When Ta2NbIn2Se6 [R32] is calculated with DFT-HSE06, the density of states within about 0.4 eV of the Fermi level is 0.268 states/eV per atom.